Computed values

Formula, Space group, System, Functional, Result
GdY₁₅O₂₄(110) surface, "C2, No. 5", "top layer Y₃O₆, then Y and, on the other side, top layer YO₂, then O", r²SCAN, avg. surface energy γ_s 1.34 J/m^2; filled surface-state position with respect to the VB maximum 0.38 eV; lowest empty surface level below the bottom of the conduction band 0.71 eV; mean direction-averaged surface stress (tensile positive) 0.3 N/m
La₂RhSi₃(0001) surface, "P6/mmm, No. 191", "top layer half a layer of La, then RhSi₃", r²SCAN, avg. surface energy γ_s 1.55 J/m^2; mean direction-averaged surface stress (tensile positive) 0.7 N/m
In₄As₃P(001) surface, "Pmm2, No. 25", "top layer In, then 2 As and, on the other side, top layer In, then AsP", r²SCAN+rVV10, avg. surface energy γ_s 0.98 J/m^2; mean direction-averaged surface stress (tensile positive) 0.6 N/m
Ba₃CaZn₂(101) surface, "P4mm, No. 99", "top layer Zn, then Ba and, on the other side, top layer Zn, then BaCa", r²SCAN, avg. surface energy γ_s 0.53 J/m^2; mean direction-averaged surface stress (tensile positive) 0.1 N/m
Sn5Te6, C2/m, "(001) surface, ending in 2 Sn over 3 Te and, on the other side, ending in 3 Te over 3 Sn", r²SCAN+rVV10, avg. surface energy γ_s 0.37 J/m^2; mean direction-averaged surface stress (tensile positive) 0.9 N/m
Zr₂Se(110) surface, "Pnnm, No. 58", "top layer Zr₂Se, then Zr and, on the other side, top layer Se, then Zr", r²SCAN, avg. surface energy γ_s 1.38 J/m^2; mean direction-averaged surface stress (tensile positive) 1.4 N/m
PdSi₂(100) surface, "Cmce, No. 64", "top layer 2 Si, then Pd and, on the other side, top layer Pd, then 2 Si", r²SCAN, avg. surface energy γ_s 1.12 J/m^2; mean direction-averaged surface stress (tensile positive) 0.6 N/m
Ga₂VO₄(001) surface, "Imma, No. 74", "top layer Ga, then 2 O and, on the other side, top layer Ga₂O₄, then Ga", r²SCAN, avg. surface energy γ_s 1.01 J/m^2; mean direction-averaged surface stress (tensile positive) 1.6 N/m
RbMg₄Mn₆O₁₅(100) surface, "Im3̄m, No. 229", "top layer 4 O, then Mg₄Mn₂ and, on the other side, top layer RbMn₄O₇, then 4 O", r²SCAN, avg. surface energy γ_s 1.00 J/m^2; mean direction-averaged surface stress (tensile positive) 2.5 N/m
Mo2RhIr, Pmm2, "(010) surface, ending in MoRh over MoIr and, on the other side, ending in MoIr over MoRh", r²SCAN, avg. surface energy γ_s 2.62 J/m^2; mean direction-averaged surface stress (tensile positive) 2.4 N/m
BaCoF4, Cc, "(100) surface, ending in BaCoF4 over BaCoF4", r²SCAN+U, avg. surface energy γ_s 0.55 J/m^2; lowest empty surface level below the bottom of the conduction band 0.27 eV; mean direction-averaged surface stress (tensile positive) 0.9 N/m
SnGe₇(100) surface, "P4̄3m, No. 215", "top layer SnGe, then 2 Ge and, on the other side, top layer 2 Ge, then 2 Ge and 2 Ge", r²SCAN, avg. surface energy γ_s 0.99 J/m^2; mean direction-averaged surface stress (tensile positive) 1.1 N/m
Er₅Au₂Bi(101) surface, "I4/mcm, No. 140", "top layer half a layer of Er, then Er and Er and, on the other side, top layer half a layer of Er, then Au", r²SCAN, avg. surface energy γ_s 1.24 J/m^2; mean direction-averaged surface stress (tensile positive) 0.5 N/m
Ti₃ZnO(010) surface, "Cmcm, No. 63", "top layer 2 Zn, then 2 Ti and, on the other side, top layer 2 Ti, then Ti", r²SCAN, avg. surface energy γ_s 2.28 J/m^2; mean direction-averaged surface stress (tensile positive) 2.9 N/m
SrCo₂Sn₈(110) surface, "Cccm, No. 66", "top layer Sr, then 2 Sn and, on the other side, top layer 4 Sn, then Sr", r²SCAN, avg. surface energy γ_s 0.53 J/m^2; mean direction-averaged surface stress (tensile positive) 1.0 N/m
Sc₅SiSe₅(001) surface, "C2/m, No. 12", "top layer ScSe, then ScSe and ScSi and, on the other side, top layer Se, then ScSe", r²SCAN, avg. surface energy γ_s 0.81 J/m^2; mean direction-averaged surface stress (tensile positive) 0.4 N/m
Sc3MgRh2, P4/mmm, "(101) surface, ending in half a plane of ScMg over Sc", r²SCAN, avg. surface energy γ_s 1.67 J/m^2; mean direction-averaged surface stress (tensile positive) 0.8 N/m
C₈H₁₀K₄O₁₃(201̄) surface, "C2, No. 5", "top layer H, then O and, on the other side, top layer K, then KO", r²SCAN+rVV10, avg. surface energy γ_s 0.32 J/m^2; filled surface-state position with respect to the VB maximum 0.28 eV; mean direction-averaged surface stress (tensile positive) 0.3 N/m
BaSrRu₂Ge₂(001) surface, "P4mm, No. 99", "top layer Sr, then Ge and, on the other side, top layer Ba, then Ge", r²SCAN, avg. surface energy γ_s 0.19 J/m^2; mean direction-averaged surface stress (tensile positive) 0.5 N/m
Ti₂Ag(001) surface, "I4/mmm, No. 139", "top layer Ti, then Ti and, on the other side, top layer Ag, then Ti", r²SCAN, avg. surface energy γ_s 1.42 J/m^2; mean direction-averaged surface stress (tensile positive) 1.9 N/m
NaPb₃(100) surface, "Pm3̄m, No. 221", "top layer 2 Pb, then NaPb and, on the other side, top layer NaPb, then 2 Pb", r²SCAN, avg. surface energy γ_s 0.34 J/m^2; mean direction-averaged surface stress (tensile positive) 1.4 N/m
Ba5Ga5Sn, P-6m2, "(10-11) surface, ending in BaGa over 2 Ba and, on the other side, ending in BaGa over Ba", r²SCAN, avg. surface energy γ_s 0.58 J/m^2; mean direction-averaged surface stress (tensile positive) 0.5 N/m
half-Heusler TaRhSn(331) surface, -, "top layer half a layer of Ta, then Sn and, on the other side, top layer half a layer of Ta, then Rh", r²SCAN, avg. surface energy γ_s 2.32 J/m^2; mean direction-averaged surface stress (tensile positive) 0.7 N/m
Y2ScMgO, P4/mmm, "(100) surface, ending in YScO over YMg and, on the other side, ending in YMg over YScO", r²SCAN, avg. surface energy γ_s 1.08 J/m^2; mean direction-averaged surface stress (tensile positive) 1.4 N/m